According to r2SCAN ΔSCF on r2SCAN+rVV10 geometries, a C atom (in C9H24N3Zr; bonded to 3 H and N; C-N 1.44 Å; one of 2 alike) of reacted Zr(NEtMe)4 (split into C9H24N3Zr (on O and Si) and C3H8N (on Si)) on dried amorphous SiO2, with strained, exposed Si and 1.4 free OH per nm² (coverage 0.69 per nm²) (remark: its lab check passed, but had no case like this; one small patch, and a learned potential made the glass; the surface is metastable, as it has a lower form; other products may be lower) has a C 1s binding energy (referenced to the vacuum level of the adsorbate-free surface, calibrated to one measured line) of 290.88 eV. At the PBEsol ΔSCF on r2SCAN+rVV10 geometries level, a C atom (in CHO2; bonded to H and 2 O) of reacted HCOOH (split into CHO2 (on Hf) and H (on O)) on hydroxylated m-HfO2(-111) with 2.3 terminal OH, 2.3 bridging OH and 2.3 H2O per nm² (areal coverage of 0.76 per square nanometer) (remark: its lab check passed, but had no case like this; other products may be lower; less sure, as electrons probably drifted into a level that the hole pulls down) shows a C 1s binding energy (referenced to the vacuum level of the adsorbate-free surface, calibrated to one measured line) of 293.34 eV. According to RPBE ΔSCF on r2SCAN+rVV10 geometries, a C atom (bonded to 3 H and C; C-C 1.52 Å; one of 2 alike) of gaseous (di-sec-butylamino)silane (SiH3(NsBu2)) (isolated molecule) has a C 1s binding energy (referenced to the vacuum level, calibrated to one measured line) of 290.25 eV and a shift in C 1s core ionisation energy relative to carbon attached to 4 H in CH4 gas of -0.59 eV. According to r2SCAN ΔSCF on r2SCAN+rVV10 geometries, a C atom (bonded to H and 2 C, and to Ir of the surface) of intact adsorbed (1,3-cyclohexadiene)(methylcyclopentadienyl)iridium on adsorbate-free Ir (111) facet (areal coverage of 0.98 per square nanometer) (remark: its lab check passed, but had no case like this; partly dissociated, with a bond stretched by over 18%) has an E_B(C 1s) (E_F = 0, calibrated to one experimental line) of 283.84 eV. At the HSE06 ΔSCF on r2SCAN+rVV10 geometries level, a C atom (in C6H18N3Ti; bonded to 3 H and N; one of 6 alike) of the adsorbed product of the step O-H* + Ti(NMe2)4 → O-Ti(NMe2)3* + HNMe2 on amorphous Ta2O5 surface at a coverage of 4.7 OH per nm² (areal coverage of 0.79 per square nanometer) (remark: its lab check passed, but had no case like this; one small patch, and a learned potential made the glass; the surface is metastable, as it has a lower form; the product may have lower forms) shows a C 1s binding energy (referenced to the vacuum level of the adsorbate-free surface, calibrated to one measured line) of 290.05 eV. At the r2SCAN ΔSCF on r2SCAN+rVV10 geometries level, a C atom (bonded to 3 H and N; one of 2 alike) of intact adsorbed SiMe3(NMe2) on bare monoclinic-phase ZrO2 (-111) substrate (areal coverage of 0.75 per square nanometer) (remark: its lab check passed, but had no case like this) shows a C 1s binding energy (referenced to the vacuum level of the adsorbate-free surface, calibrated to one measured line) of 290.68 eV. At the r2SCAN ΔSCF on r2SCAN+rVV10 geometries level, a C atom (in C4H10Al; bonded to 3 H and C; one of 2 alike) of reacted AlEt3 (split into C4H10Al (on Co) and C2H5 (on Co)) on adsorbate-free Co (0001) facet (areal coverage of 1.19 per square nanometer) (remark: its lab check passed, but had no case like this; other products may be lower) shows an E_B(C 1s) (E_F = 0, calibrated to one experimental line) of 284.29 eV. At the r2SCAN ΔSCF on r2SCAN+rVV10 geometries level, a C atom (in C6H13S; bonded to 3 H and C) of reacted HexSH (split into C6H13S (on W) and H (on W)) on bare W(110) (coverage 0.88 per nm²) (remark: its lab check passed, but had no case like this; other products may be lower) shows an E_B(C 1s) (E_F = 0, calibrated to one experimental line) of 284.62 eV. At the r2SCAN ΔSCF on r2SCAN+rVV10 geometries level, a C atom (bonded to 2 H, C and S) of intact adsorbed BuSH on adsorbate-free Rh (111) facet (areal coverage of 1.01 per square nanometer) (remark: its lab check passed, but had no case like this; at best metastable, as a reacted form is lower) shows an E_B(C 1s) (E_F = 0, calibrated to one experimental line) of 285.02 eV. At the PBEsol ΔSCF on r2SCAN+rVV10 geometries level, a C atom (bonded to 3 H and N; one of 8 alike) of intact adsorbed Zr(NMe2)4 on bare Mo(110) (coverage 0.89 per nm²) (remark: its lab check passed, but had no case like this) shows an E_B(C 1s) (E_F = 0, calibrated to one experimental line) of 285.52 eV. At the PBEsol ΔSCF on r2SCAN+rVV10 geometries level, a C atom (in C2HF3O2; bonded to 2 O and C, and to Si of the surface) of reacted CF3COOH (inserted into a surface Si-Si bond) on H–Si(100)(2×1) with one Si–H bond per dimer atom (areal coverage of 0.85 per square nanometer) (remark: other products may be lower) shows a C 1s binding energy (referenced to the vacuum level of the adsorbate-free surface, calibrated to one measured line) of 292.48 eV. According to HSE06 ΔSCF on r2SCAN+rVV10 geometries, a C atom (in CH3; bonded to 3 H, and to Al of the surface) of reacted AlMe3 (split into C2H6Al (on F) and CH3 (on Al)) on a-Al2O3 (7.2 F/nm²) (areal coverage of 0.90 per square nanometer) (remark: its lab check passed, but had no case like this; one small patch, and a learned potential made the glass; the surface is metastable, as it has a lower form; other products may be lower) has a C 1s binding energy (referenced to the vacuum level of the adsorbate-free surface, calibrated to one measured line) of 289.87 eV. At the HSE06 ΔSCF on r2SCAN+rVV10 geometries level, a C atom (in C2H6Al; bonded to 3 H and Al) of reacted AlMe2Cl (split into C2H6Al (on Al and F) and Cl (on Al)) on AlN(0001) with 3/4 ML of F (1 ML = one per top-layer Al atom) (areal coverage of 1.00 per square nanometer) (remark: its lab check passed, but had no case like this; the slab has an unscreened polarization field; the slab's own field lowers the top's lines by roughly 0.55 eV against the substrate's; other products may be lower) shows a C 1s binding energy (referenced to the vacuum level of the adsorbate-free surface, calibrated to one measured line) of 289.73 eV. At the PBEsol ΔSCF on r2SCAN+rVV10 geometries level, a C atom (in C3H7O; bonded to H, O and 2 C) of reacted acetone (turned into C3H7O (with H from the slab, on Ru)) on Ru(0001) surface with a monolayer of hydrogen adsorbed at fcc hollow sites (areal coverage of 0.99 per square nanometer) (remark: other products may be lower) shows an E_B(C 1s) (E_F = 0, calibrated to one experimental line) of 286.16 eV. At the PBEsol ΔSCF on r2SCAN+rVV10 geometries level, a C atom (bonded to 3 C and Ru; one of 3 alike) of intact adsorbed (2,4-dimethylpentadienyl)(ethylcyclopentadienyl)ruthenium on bare RuAl (110) substrate (areal coverage of 1.00 per square nanometer) (remark: its lab check passed, but had no case like this; partly dissociated, with a bond stretched by over 18%) shows an E_B(C 1s) (E_F = 0, calibrated to one experimental line) of 284.55 eV. At the r2SCAN ΔSCF on r2SCAN+rVV10 geometries level, a C atom (in C2H6N; bonded to 3 H and N, and to La of the surface) of the adsorbed product of the step SiMe3(NMe2) → SiMe3* + NMe2* on pristine hexagonal La2O3(0001) (areal coverage of 0.83 per square nanometer) (remark: its lab check passed, but had no case like this; the product may have lower forms; a little less sure, as it converged slowly) shows a C 1s binding energy (referenced to the vacuum level of the adsorbate-free surface, calibrated to one measured line) of 290.29 eV. According to r2SCAN ΔSCF on r2SCAN+rVV10 geometries, a C atom (bonded to H, O and 2 C) of intact adsorbed AlMe2(OiPr) on bare NiAl (110) substrate (areal coverage of 1.08 per square nanometer) (remark: its lab check passed, but had no case like this) has an E_B(C 1s) (E_F = 0, calibrated to one experimental line) of 286.10 eV. At the r2SCAN ΔSCF on r2SCAN+rVV10 geometries level, a C atom (bonded to 2 H, C and Sn; one of 4 alike) of gaseous tetraethyltin (SnEt4) (isolated gas-phase molecule) shows a C 1s binding energy (referenced to the vacuum level, calibrated to one measured line) of 289.45 eV, a shift in C 1s core ionisation energy relative to carbon attached to 4 H in CH4 gas of -1.39 eV, a C 1s CLS in the initial-state approximation, relative to C bonded to 4 H in an isolated CH4 molecule of 0.23 eV and a screening term in ΔE_B(C 1s) relative to C bound to 4 H in CH4(g) of -1.62 eV. At the r2SCAN ΔSCF on r2SCAN+rVV10 geometries level, a surface C atom (bonded to 6 Ti; 2.2 Å below the surface's top heavy atom; one of 13 alike) of bare TiC (100) substrate (remark: its lab check passed, but had no case like this) shows an E_B(C 1s) (E_F = 0, calibrated to one experimental line) of 281.57 eV, an E_B(C 1s) − E_B(substrate C 1s) of 0.00 eV, a C 1s core-level shift excluding final-state screening, relative to the same line of the substrate of -0.10 eV and a final-state (screening) contribution to the C 1s binding energy shift from the substrate line of 0.10 eV. At the r2SCAN ΔSCF on r2SCAN+rVV10 geometries level, a C atom (bonded to O and 2 C; one of 2 alike) of intact adsorbed acetylacetone (enol) on bare Cu(111) (coverage 1.14 per nm²) (remark: its lab check passed, but had no case like this) shows an E_B(C 1s) (E_F = 0, calibrated to one experimental line) of 285.86 eV. At the r2SCAN ΔSCF on r2SCAN+rVV10 geometries level, a C atom (bonded to H and 2 C) of gaseous (hexafluoroacetylacetonato)(vinyltrimethylsilane)copper (Cu(hfac)(vtms)) (isolated gas-phase molecule) (remark: its lab check passed, but lacked some of these elements) shows a C 1s binding energy (referenced to the vacuum level, calibrated to one measured line) of 290.72 eV, a shift in C 1s core ionisation energy relative to carbon attached to 4 H in CH4 gas of -0.12 eV, a C 1s CLS in the initial-state approximation, relative to C bonded to 4 H in an isolated CH4 molecule of 1.39 eV and a screening term in ΔE_B(C 1s) relative to C bound to 4 H in CH4(g) of -1.51 eV. According to RPBE ΔSCF on r2SCAN+rVV10 geometries, a C atom (bonded to N and 2 C) of gaseous 4-methylamino-3-penten-2-one (Hacnac) (isolated gas-phase molecule) has a C 1s binding energy (referenced to the vacuum level, calibrated to one measured line) of 291.57 eV and a shift in C 1s core ionisation energy relative to carbon attached to 4 H in CH4 gas of 0.73 eV. According to r2SCAN ΔSCF on r2SCAN+rVV10 geometries, a C atom (in C2H6GaO; bonded to 2 H, C and Ga) of the adsorbed product of the step O-GaEt2* + H2O → O-GaEt(OH)* + C2H6 (earlier: GaEt3 binds at O-H and loses Et as C2H6) on hydroxylated (0001) surface of wurtzite ZnO with 5.6 bridging OH groups per nm² (areal coverage of 0.92 per square nanometer) (remark: its lab check passed, but had no case like this; the slab has an unscreened polarization field; the slab's own field lowers the top's lines by roughly 0.2 eV against the substrate's; the product may have lower forms) has a C 1s binding energy (referenced to the vacuum level of the adsorbate-free surface, calibrated to one measured line) of 287.56 eV. At the PBEsol ΔSCF on r2SCAN+rVV10 geometries level, a C atom (bonded to 3 H and C; 0.2 Å above the adsorbate-free surface's top heavy atom; one of 2 alike) of intact adsorbed InEt3 on bare a-InGaZnO4 (areal coverage of 0.86 per square nanometer) (remark: its lab check passed, but had no case like this; one small patch, and a learned potential made the glass; at best metastable, as a reacted form is lower) shows a C 1s binding energy (referenced to the vacuum level of the adsorbate-free surface, calibrated to one measured line) of 290.08 eV.